Calculated properties

Rb2Ti(IO3)6 (space group R-3) / DFT-r2SCAN / computed bandgap: 3.0 eV